DFT results

| compound | system | theory | remark | result |
|---|---|---|---|---|
| amorphous Ga-Zn mixed oxide with a molar Ga-to-Zn ratio of 2:1 | Ga atom (bonded to 4 O; 3.81 Å from the defect) at an O vacancy (charge 0; the missing O was bonded to 3 Ga; nearest metals Ga at 1.4 Å, Ga at 1.6 Å, Ga at 2.3 Å, Zn at 3.2 Å and Ga at 3.3 Å) | DFT-r2SCAN | such values missed their lab check; a learned potential made the glass | quadrupole coupling C_Q of ⁷¹Ga -12.3 MHz; field-gradient asymmetry η 0.84 |
| initially bare amorphous Al2O3, after replacing 2.7 O per nm² by 2 Cl each | removal of one surface atom as AlCl3(g), 1.11 nm² cell | rev-vdW-DF2//r2SCAN+rVV10 | not checked against measurements; a rebuilt layer, which a real surface needn't reach; an upper bound; one patch of a glass that a learned potential made | removal energy (at the easiest site found, with any ligands taken from the surface) 4.12 eV |
| wurtzite-type GaN with gadolinium substituted on 4.17% of the cation sites | stress-free, one quasi-random Ga46Gd2N48 cell | r2SCAN+rVV10 | - | density 6.273 g/cm³; effective polar phonon frequency (perpendicular to c) 544 cm-1; effective polar phonon frequency (along c) 518 cm-1 |
| the reaction CH3CH2CH2CH3* → CH3CH2CH2CH2* + H* on Si-terminated C54-TiSi2(111) | - | optB88-vdW//rev-vdW-DF2 | the same calculation in rev-vdW-DF2 missed its lab check | activation barrier from the adsorbed reactant 1.52 eV; energy of the transition state relative to the gas-phase reactant 1.06 eV |
| clean Si(001)-2×1 with rebonded SB steps | reaction GeH4(g) → GeH3* + H* (dissociative adsorption) at two neighbouring rebonded atoms at a step's foot (bare Si and bare Si), 4.73 nm² cell | RPBE//r2SCAN+rVV10 | r2SCAN+rVV10 missed its lab check on barriers; other bonds change too; the steps were kept buckled, though a level form with spins is lower in some methods | activation barrier (from the adsorbed state) 0.08 eV |
| clean amorphous InGaZnO$_{4}$ surface | surface Ga atom (bonded to 3 O; 1.3 Å below the adsorbate-free surface's top heavy atom) beside reacted AlMe2Cl (split into CH3AlCl (on O) and CH3 (on O)), coverage 0.86 per nm² | r2SCAN+rVV10 | one small patch, and a learned potential made the glass; other products may be lower | shortest bond length Ga-O 1.87 Å; longest bond length Ga-O 1.95 Å |
| gaseous Co(CO)(NO)(PF3) | name: carbonyl(nitrosyl)(trifluorophosphine)cobalt | r2SCAN-D4//ωB97X-D3(BJ) | not checked against measurements | vertical ionization energy 8.31 eV; adiabatic ionization energy 7.99 eV; vertical electron affinity 1.63 eV; adiabatic electron affinity 2.16 eV |
| the gas-phase dissociative electron attachment e⁻ + SnH2(vinyl) → SnH(vinyl)⁻ + H | - | PBE0-D3(BJ)//ωB97X-D3(BJ) | not checked against measurements | thermochemical threshold energy at 0 K 0.78 eV |
| N solute at an asymmetric (10 $\bar{6}$ $\bar{4}$ 1)/(8 $\bar{6}$ $\bar{2}$ $\bar{9}$) boundary (θ = 70°) in HCP Ru | lowest arrangement found, 1.99 solute atoms per nm² | DFT-r2SCAN | a lower structure may exist | shortest N-Ru distance 1.93 Å; mean Bader charge of the N solute atoms -0.99 e; mean Voronoi volume of the N solute atoms 10.5 Å³ |
| gas-phase dissociative ionization e⁻ + HMe-amd → CH3NHC(CH3)NCH2 + H⁺ + 2 e⁻ | parent molecule: N,N'-dimethylacetamidine | CCSD(T)//ωB97X-D3(BJ) | - | thermochemical threshold energy at 0 K 17.32 eV |
| perovskite SrTiO3 with 4 Ba for Sr in 8 formula units | one quasi-random cell, (001) film at -2% biaxial strain, space group P42mc, pseudocubic axes a ≤ b, single domain at 0 K and fixed strain | DFT-PBEsol | the same calculation in r2SCAN+rVV10 missed its lab check; for one orientation of the dopants; the cell is polar, so this may be a frozen ferroelectric's response; omits the quantum motion that keeps real SrTiO3 non-polar | permittivity between fields of ±1 MV/cm (normal to the film) 30.0; polarization induced by 1 MV/cm (normal to the film, in the stiffer sense) 2.47 μC/cm²; energy density stored at 1 MV/cm (normal to the film, in the stiffer sense) 1.22 J/cm³ |
| bare W(110) | reaction SiH2(NEt2)2 → SiH(NEt2)2* + H* (SiH2(NEt2)2 = bis(diethylamino)silane) at a full inhibitor layer of (dimethylamino)trimethylsilane (bound by SiMe3(NMe2) → SiC5H14N* + ½ H2; 2.0 per nm²), less one molecule per cell,, 1.48 nm² cell, gas at 10 Pa | transition-state theory on optB88-vdW//r2SCAN+rVV10 | not checked against measurements; assumes that the H is carried off; with estimated vibrations | log10 of the net rate per site in s⁻¹, ignoring competing reactions (150 °C) 4.3; log10 of the net rate per site in s⁻¹, ignoring competing reactions (250 °C) 4.2; log10 of the net rate per site in s⁻¹, ignoring competing reactions (350 °C) 4.2 |